First-principles data

According to r2SCAN+rVV10//rev-vdW-DF2, an adlayer of EtCp on Ni/Si-terminated NiSi(010) (axes b < a < c) (1.16 nm² cell) (remark: not checked against measurements) has an adlayer formation energy per adsorbate at 0.9/nm², with gaseous CH4 and H2 as reference states of 5.75 eV, an adlayer formation energy per adsorbate at 1.7/nm², with gaseous CH4 and H2 as reference states of 6.00 eV, an adlayer formation energy per adsorbate at 2.6/nm², with gaseous CH4 and H2 as reference states of 6.08 eV, an adlayer formation energy per adsorbate at 3.5/nm², with gaseous CH4 and H2 as reference states of 6.54 eV and an adlayer formation energy per adsorbate at 4.3/nm², with gaseous CH4 and H2 as reference states of 7.13 eV.

According to r2SCAN+rVV10, the reaction Zn* + F* + Ga(NMe2)3(g) → Zn(NMe2)* + GaF(NMe2)2(g) at a top Zn atom (originally bonded to 5 F) on ZnF2 (110) surface (cell area 1.65 nm²) (remark: not checked against measurements) has a reaction energy for uptake of the ligand of 0.23 eV.